DFT results

r²SCAN+rVV10 run on SnSbAs in P3m1 finished: density of states at the Fermi level = 0.53 per eV per atom
r²SCAN run on tetragonal AlNaSi in P4/nmm finished: density of states at the Fermi level = 0.13 per eV per atom
r²SCAN run on LaSc5In6 in Immm finished: density of states at the Fermi level = 0.57 per eV per atom
r²SCAN run on tetragonal MoNb₂Ta in P4/mmm finished: density of states at the Fermi level = 1.05 per eV per atom
r²SCAN run on MnAsS in P21/c finished: density of states at the Fermi level = 0.32 per eV per atom
r²SCAN run on CaScCu2Ga2 in P-3m1 finished: density of states at the Fermi level = 0.38 per eV per atom
r²SCAN run on Fe4Ni3 in P-1 finished: density of states at the Fermi level = 0.69 per eV per atom
r²SCAN+rVV10 run on orthorhombic NiCa₃Ba in Pmn2₁ finished: density of states at the Fermi level = 0.64 per eV per atom